Calculated properties

With HSE06 + transition-state theory with r2SCAN prefactors, we obtain for an intact H₂ molecule in the interstitial space of amorphous In–Ga–Zn oxide (In/Ga/Zn = 1/2/1) (average over sites adjacent to voids) (remark: a learned potential made the glass; not checked against measurements) a log₁₀(k/s⁻¹) of the lowest-barrier H₂ migration hop at 100 °C, q = 0 of -0.9, a log₁₀(k/s⁻¹) of the lowest-barrier H₂ migration hop at 250 °C, q = 0 of 2.9 and a log₁₀(k/s⁻¹) of the lowest-barrier H₂ migration hop at 400 °C, q = 0 of 5.0.
With transition-state theory on optB88-vdW//r2SCAN+rVV10, we obtain for TiCl4 adsorbed on a full inhibitor layer of butanethiol (bound by BuSH → C4H9S* + ½ H2; 5.6 per nm²) on bare (100) face of TiN (1.78 nm² surface unit cell, gas-phase pressure of 10 Pa) (remark: not checked against measurements; the reference layer relaxed to a lower form; with estimated vibrations) a log10(θ) at adsorption-desorption equilibrium for the intact molecule, 250 °C, reactions ignored of -8.4.
With PBEsol ΔSCF on r2SCAN+rVV10 geometries, we obtain for an In atom (bonded to 3 Cl, and to 2 O of the surface) of intact adsorbed InCl3 on amorphous InGaZnO₄ bearing 6.9 OH groups per square nanometer (adsorbate coverage of 0.86 per nm²) (remark: its lab check passed, but had no case like this; one small patch, and a learned potential made the glass; the surface is metastable, as it has a lower form; partly dissociated, with a bond stretched by over 18%; its calibration, in a metal, may not carry over; a bond of the surface opens) an E_B(In 3d5/2) (adsorbate-free surface E_vac = 0, calibrated to one experimental line) of 450.12 eV.
Calculations on gaseous TaF5(OH2)⁻ (doublet, anion of: aquapentafluorotantalum) with ωB97X-D3(BJ) yield a highest Hirshfeld-partitioned spin population at a single F center of 0.06 and a Hirshfeld spin population on the aqua ligand of 0.03.
Calculations on gaseous MoOF (10 Pa in a N₂ background of 100 Pa) with unimolecular rate theory on ωB97M-V//PBE0-D3(BJ) (remark: this method missed its lab check on main-group rates) yield a log10(k_max / s⁻¹) for total one-step unimolecular decomposition at 100 °C, with k_max an upper bound of -71.7, a log10(k_max / s⁻¹) for total one-step unimolecular decomposition at 200 °C, with k_max an upper bound of -54.5, a log10(k_max / s⁻¹) for total one-step unimolecular decomposition at 300 °C, with k_max an upper bound of -43.3 and a log10(k_max / s⁻¹) for total one-step unimolecular decomposition at 400 °C, with k_max an upper bound of -35.5.
With HSE06-D3(BJ)//r2SCAN+rVV10, we obtain for the reaction O-H* + Ru(tmm)(CO)3 → O-Ru(CO)3(tmm·H)* (Ru(tmm)(CO)3 = tricarbonyl(trimethylenemethane)ruthenium) at a full inhibitor layer of trimethoxy(propyl)silane (bound by Si(nPr)(OMe)3 + H* → SiC5H13O2* + CH4O; 2.3 per nm²), less one molecule per cell, on hydroxylated monoclinic ZrO₂(1̄11) facet bearing 4.5 bridging OH groups per square nanometer (A = 1.33 nm² per cell) (remark: not checked against measurements) a ΔE_r for forming the adsorbed products from the non-interacting reactants of -0.34 eV.
With HSE06-D3(BJ)//r2SCAN+rVV10, we obtain for tris(tert-butoxy)(hydroxy)silane adsorbed on methyl-terminated amorphous SiO₂ with residual OH (2.8 Si-CH₃ and 1.4 OH per nm²), a model of SiOCH (A = 1.45 nm² per cell) (remark: not checked against measurements; one patch of a glass that a learned potential made; the slab may have a lower form) an energy change on adsorption of the intact molecule (negative if bound) of -1.19 eV.
With B2GP-PLYP-D3(BJ)//ωB97X-D3(BJ), we obtain for the gas-phase dissociative electron attachment e⁻ + TiH → Ti⁻ + H (remark: not checked against measurements) a minimum energy thermochemically required for the reaction at 0 K of 2.21 eV.